DFT results

With r²SCAN, we obtain for intermetallic Ti₆GaSn in Pm-3, #200 an interband ε2 (0.5 eV) of 48, an interband ε2 (0.75 eV) of 39, an interband ε2 (1 eV) of 34, an interband ε2 (1.25 eV) of 28, an interband ε2 (1.5 eV) of 29 and an interband ε2 (2 eV) of 25. Calculations on intermetallic Nb₂V₃Rh in P6₃/mmc, #194 with r²SCAN yield an interband ε2 (0.5 eV) of 99, an interband ε2 (0.75 eV) of 60, an interband ε2 (1 eV) of 47, an interband ε2 (1.25 eV) of 45, an interband ε2 (1.5 eV) of 38 and an interband ε2 (2 eV) of 33. Calculations on BaAu₂AlGe (barium gold aluminum germanide) in P4/nmm, #129 with r²SCAN yield an interband ε2 (0.5 eV) of 45, an interband ε2 (0.75 eV) of 34, an interband ε2 (1 eV) of 21, an interband ε2 (1.25 eV) of 15, an interband ε2 (1.5 eV) of 18 and an interband ε2 (2 eV) of 16. With r²SCAN, we obtain for intermetallic YAuIn in P-62m, #189 an interband ε2 (3 eV) of 18 and an interband ε2 (5 eV) of 5.8. Calculations on intermetallic Ca₂MgIn₃ in Fmmm, #69 with r²SCAN yield an interband ε2 (3 eV) of 12 and an interband ε2 (5 eV) of 3.9. Calculations on MgRuB (magnesium ruthenium boride) in Cmcm, #63 with r²SCAN yield an interband ε2 (0.5 eV) of 11, an interband ε2 (0.75 eV) of 8.5, an interband ε2 (1 eV) of 9.5, an interband ε2 (1.25 eV) of 8.4, an interband ε2 (1.5 eV) of 8.6 and an interband ε2 (2 eV) of 8.3. Calculations on intermetallic Y₄AuAl₃ in P4/mmm, #123 with r²SCAN yield an interband ε2 (0.5 eV) of 32, an interband ε2 (0.75 eV) of 40, an interband ε2 (1 eV) of 29, an interband ε2 (1.25 eV) of 27, an interband ε2 (1.5 eV) of 32 and an interband ε2 (2 eV) of 25. With r²SCAN, we obtain for YOsB₂ (yttrium osmium boride) in Pnma, #62 an interband ε2 (3 eV) of 12 and an interband ε2 (5 eV) of 9.7. With r²SCAN, we obtain for intermetallic Ca₄Au₃Ga in Pmm2, #25 an interband ε2 (3 eV) of 6.5 and an interband ε2 (5 eV) of 4.8. With r²SCAN, we obtain for CaGeP in P4/nmm an interband ε2 (3 eV) of 7.8 and an interband ε2 (5 eV) of 11. With r²SCAN, we obtain for intermetallic LuAgPb in P-62m, #189 an interband ε2 (3 eV) of 19 and an interband ε2 (5 eV) of 6.7. With r²SCAN, we obtain for intermetallic Sc₄Cu₂In₅ in P2/m, #10 an interband ε2 (0.5 eV) of 75, an interband ε2 (0.75 eV) of 49, an interband ε2 (1 eV) of 34, an interband ε2 (1.25 eV) of 24, an interband ε2 (1.5 eV) of 21 and an interband ε2 (2 eV) of 16. Calculations on intermetallic YIrBi in F-43m, #216 with r²SCAN+rVV10 yield an interband ε2 (3 eV) of 8.0 and an interband ε2 (5 eV) of 12. Calculations on BaLaPt₈B₂ (barium lanthanum platinum boride) in P6/mmm, #191 with r²SCAN yield an interband ε2 (0.5 eV) of 41, an interband ε2 (0.75 eV) of 30, an interband ε2 (1 eV) of 35, an interband ε2 (1.25 eV) of 37, an interband ε2 (1.5 eV) of 32 and an interband ε2 (2 eV) of 23. Calculations on Co2AlSi in P4/mmm with r²SCAN yield an interband ε2 (0.5 eV) of 13, an interband ε2 (0.75 eV) of 6.7, an interband ε2 (1 eV) of 5.5, an interband ε2 (1.25 eV) of 6.4, an interband ε2 (1.5 eV) of 6.9 and an interband ε2 (2 eV) of 9.0. Calculations on intermetallic BaCa₂Pd₂ in C2/m, #12 with r²SCAN yield an interband ε2 (0.5 eV) of 33, an interband ε2 (0.75 eV) of 33, an interband ε2 (1 eV) of 27, an interband ε2 (1.25 eV) of 22, an interband ε2 (1.5 eV) of 16 and an interband ε2 (2 eV) of 9.4. With r²SCAN, we obtain for intermetallic MgHfAu₂ in P4/mmm, #123 an interband ε2 (0.5 eV) of 40, an interband ε2 (0.75 eV) of 32, an interband ε2 (1 eV) of 30, an interband ε2 (1.25 eV) of 28, an interband ε2 (1.5 eV) of 14 and an interband ε2 (2 eV) of 10. With r²SCAN, we obtain for Ba3Ag2Zn2 in Immm an interband ε2 (3 eV) of 3.9 and an interband ε2 (5 eV) of 3.3. With r²SCAN+rVV10, we obtain for Au2PoS in Cm an interband ε2 (0.5 eV) of 0.00, an interband ε2 (0.75 eV) of 0.01, an interband ε2 (1 eV) of 4.3, an interband ε2 (1.25 eV) of 20, an interband ε2 (1.5 eV) of 24 and an interband ε2 (2 eV) of 19. With r²SCAN, we obtain for intermetallic Sc₁₀RuAl₃ in P6₃/mmc, #194 an interband ε2 (0.5 eV) of 65, an interband ε2 (0.75 eV) of 47, an interband ε2 (1 eV) of 39, an interband ε2 (1.25 eV) of 30, an interband ε2 (1.5 eV) of 27 and an interband ε2 (2 eV) of 21. With r²SCAN, we obtain for TiNbPdCu in P4mm an interband ε2 (3 eV) of 16 and an interband ε2 (5 eV) of 9.9. Calculations on SrCaBiF₂ (strontium calcium bismuth fluoride) in I4mm, #107 with r²SCAN yield an interband ε2 (0.5 eV) of 0.69, an interband ε2 (0.75 eV) of 0.19, an interband ε2 (1 eV) of 0.07, an interband ε2 (1.25 eV) of 0.03, an interband ε2 (1.5 eV) of 0.02 and an interband ε2 (2 eV) of 0.03. With r²SCAN, we obtain for intermetallic Ag₄GaAl₂ in P3m1, #156 an interband ε2 (0.5 eV) of 123, an interband ε2 (0.75 eV) of 71, an interband ε2 (1 eV) of 53, an interband ε2 (1.25 eV) of 37, an interband ε2 (1.5 eV) of 27 and an interband ε2 (2 eV) of 24. Calculations on Sc₃AsTe₃ in P6₃/m, #176 with r²SCAN+rVV10 yield an interband ε2 (3 eV) of 8.6 and an interband ε2 (5 eV) of 5.7. Calculations on Mg2NiCu4Zn in P4/mmm with r²SCAN yield an interband ε2 (3 eV) of 9.1 and an interband ε2 (5 eV) of 5.4. Calculations on IrCuAg in P4/nmm with r²SCAN yield an interband ε2 (3 eV) of 13 and an interband ε2 (5 eV) of 5.5. Calculations on Mg5PtAu2 in Pbam with r²SCAN yield an interband ε2 (0.5 eV) of 97, an interband ε2 (0.75 eV) of 79, an interband ε2 (1 eV) of 50, an interband ε2 (1.25 eV) of 33, an interband ε2 (1.5 eV) of 21 and an interband ε2 (2 eV) of 12. With r²SCAN, we obtain for intermetallic Ca₃Mg₂Zn in P4/mmm, #123 an interband ε2 (0.5 eV) of 41, an interband ε2 (0.75 eV) of 11, an interband ε2 (1 eV) of 5.4, an interband ε2 (1.25 eV) of 7.2, an interband ε2 (1.5 eV) of 10 and an interband ε2 (2 eV) of 9.3. Calculations on Pu₂N₂Te in I4/mmm, #139 with r²SCAN yield an interband ε2 (0.5 eV) of 22, an interband ε2 (0.75 eV) of 19, an interband ε2 (1 eV) of 13, an interband ε2 (1.25 eV) of 16, an interband ε2 (1.5 eV) of 14 and an interband ε2 (2 eV) of 6.7. Calculations on Hf₃Zr₃CoAs₂ (hafnium zirconium cobalt arsenide) in P-62m, #189 with r²SCAN yield an interband ε2 (0.5 eV) of 54, an interband ε2 (0.75 eV) of 34, an interband ε2 (1 eV) of 24, an interband ε2 (1.25 eV) of 28, an interband ε2 (1.5 eV) of 30 and an interband ε2 (2 eV) of 20. With r²SCAN, we obtain for LaYPd₅Ge₂ (lanthanum yttrium palladium germanide) in P4/mmm, #123 an interband ε2 (0.5 eV) of 42, an interband ε2 (0.75 eV) of 46, an interband ε2 (1 eV) of 25, an interband ε2 (1.25 eV) of 26, an interband ε2 (1.5 eV) of 27 and an interband ε2 (2 eV) of 25. Calculations on BaPt6Sb4 in I-42m with r²SCAN yield an interband ε2 (3 eV) of 13 and an interband ε2 (5 eV) of 6.9.